{"formula": "LaNiRuP2", "sg": "No. 119", "xc": "r²SCAN", "ρ [g/cm³]": 7.00, "formation energy with respect to competing phases [meV per atom]": 67, "cohesive energy (E_coh) [eV per atom]": 5.38, "DOS at EF [per eV per atom]": 0.67}
{"formula": "CsIrSe2", "sg": "R-3m", "xc": "PBE", "ρ [g/cm³]": 7.72, "formation energy with respect to competing phases [meV per atom]": 39, "cohesive energy (E_coh) [eV per atom]": 3.90}
{"formula": "NaYF4", "sg": "No. 141", "xc": "HSE06", "total magnetic moment per atom [μ_B/atom]": 0.0}
{"formula": "Ti6CuAgN2", "sg": "Pmmn", "xc": "r²SCAN", "ρ [g/cm³]": 5.92, "formation energy with respect to competing phases [meV per atom]": 30, "cohesive energy (E_coh) [eV per atom]": 5.33, "DOS at EF [per eV per atom]": 0.76}